a (100)-oriented L10 CuNi surface was studied in r2SCAN, where its surface energy per unit area equals 2.08 J m⁻².
The (111) surface of ZnIn3N4 (P-43m) was studied in r2SCAN+rVV10, where its surface energy per unit area equals 1.75 J m⁻².
Within r2SCAN+rVV10, a (001)-oriented Be2CdTe3 surface (No. 136) is found to have a surface energy per unit area of 0.40 J m⁻².
Within r2SCAN, a (112)-oriented β-silver orthovanadate surface is found to have a surface energy per unit area of 0.41 J m⁻².